DFT results

## Sr2Ge3O8 (#12), Va_O^0 center, under O-rich conditions, 8j site with fractional coordinates 0.09, 0.22, 0.88
r²SCAN results
remark: Another defect let the crystal relax to a form that is 3 meV per atom lower, so the crystal is unstable at 0 K
formation energy without structural relaxation: 5.22 eV
net magnetic moment change Δμ: 0.0 μB